Simulation summary

| Crystal | Symmetry | System | Theory | Remark | Initial-state Mo 3d core-level shift (CLS) in binding energy vs. pristine bulk, mean over 2 atoms 4.2 Å from the defect centre [eV] |
|---|---|---|---|---|---|
| 2H-MoS2 | P63/mmc | O on S's site next to a vacancy of Mo, 2H polytype, at the measured lattice, charge -2 | DFT (r2SCAN) | such values missed their lab check, which had only other elements | -1.04 |